Simulation summary

Re3Nd2B6 (C2/c), (010) facet
functional: r²SCAN
work function Φ: 3.34 eV

RuNiTa4C (F-43m), (100) facet
functional: r²SCAN
work function Φ: 3.49 eV

GaBeTi (P63/mmc), (10-14) facet
functional: r²SCAN
work function Φ: 4.28 eV

Os3Ce2Si (R-3m), (01-12) facet
functional: r²SCAN
work function Φ: 3.55 eV

PdNi3B2 (Fmm2), (010) facet, NM calculation
functional: r²SCAN
work function Φ: 4.44 eV

NiSc2Si6 (Cmmm), (151) facet, NM calculation
functional: r²SCAN
work function Φ: 4.39 eV

EuLaN3 (Cmcm), (100) facet
functional: r²SCAN
work function Φ: 2.33 eV

MnCu2N2 (R-3m), (10-11) facet
functional: r²SCAN
work function Φ: 5.33 eV

Zr2RuPd2 (I4/mmm), (110) surface
functional: r²SCAN
work function Φ: 4.13 eV

ordered Ta0.5Nb0.5 (P4/nmm), (210) facet
functional: r²SCAN
work function Φ: 4.02 eV

Zn3Ta2Zr3C (P63/mcm), (11-20) facet
functional: GGA-PBEsol
work function Φ: 4.29 eV

In2PdY (Cmcm), (130) facet
functional: r²SCAN
work function Φ: 3.79 eV

Al2RhNi (P4/mmm), (103) facet, NM calculation
functional: r2SCAN+rVV10
work function Φ: 4.60 eV

Ni3Co (R-3m), (0001) facet
functional: r²SCAN
work function Φ: 4.82 eV

Sn7Te8 (P4/mmm), (001) surface
functional: r2SCAN+rVV10
work function Φ: 5.08 eV

Ta9Cr3S16 (P-3m1), (0001) facet
functional: r²SCAN
work function Φ: 4.37 eV

ZnPt2Ti (P4/mmm), (212) facet
functional: r²SCAN
work function Φ: 4.20 eV

Nb2BC (Cmcm), (101) facet
functional: r2SCAN+rVV10
work function Φ: 4.03 eV

Zr30In5CBi18 (R-3m), (01-12) facet
functional: r²SCAN
work function Φ: 3.89 eV

CsCl-type PdCa, (221) facet
functional: r²SCAN
work function Φ: 3.02 eV

Mn2Co2Ni2SnGe (P-4m2), (112) surface
functional: r²SCAN
work function Φ: 4.56 eV

Os3WZr3 (R-3), (14-50) facet
functional: r²SCAN
work function Φ: 4.39 eV

SnPdIrHf2As (R3m), (11-20) facet
functional: r²SCAN
work function Φ: 4.20 eV

Pt2Ba6Se (C2/m), (001) facet
functional: r2SCAN+rVV10
work function Φ: 2.76 eV

HfTa3Si2 (Fmm2), (110) surface
functional: r²SCAN
work function Φ: 3.93 eV

PbPt (P63/mmc), (10-10) facet
functional: r²SCAN
work function Φ: 4.10 eV

Pd4Lu3 (R-3), (41-50) facet
functional: r2SCAN+rVV10
work function Φ: 3.65 eV

Cu2MgSi2 (I4/mmm), (102) facet
functional: GGA-PBEsol
work function Φ: 4.27 eV

Sc6K2Se6S3 (P63/mcm), (0001) facet
functional: r²SCAN
work function Φ: 0.54 eV

PtNiMo2 (Pmma), (112) facet, NM calculation
functional: r²SCAN
work function Φ: 4.76 eV

YB2C2 (P4/mbm), (001) facet
functional: r²SCAN
work function Φ: 3.29 eV

Co9Ge2Si (Immm), (001) surface
functional: r²SCAN
work function Φ: 4.86 eV